Calculated properties

Q: What does r²SCAN give for InGaZnO4 (R3m) with Ce on 25% of the In sites (3.1×10²¹ cm⁻³) (crystal with Ga and Zn in separate layers, periodic array of neutral dopants, at the undoped r2SCAN lattice, no spin-orbit coupling) (remark: not checked against measurements; dopant states pin the Fermi level, so the carrier count is an estimate)?
A: The mean energy of the third-lowest majority-spin Ce f level in the conduction band (above the valence band edge) is 4.39 eV, the bottom of the third-lowest majority-spin Ce f level in the conduction band (above the valence band edge) is 4.11 eV, the top of the third-lowest majority-spin Ce f level in the conduction band (above the valence band edge) is 4.57 eV, the filling of the third-lowest majority-spin Ce f level in the conduction band is 0.0 % and the share on Ce of the third-lowest majority-spin Ce f level in the conduction band is 93 %.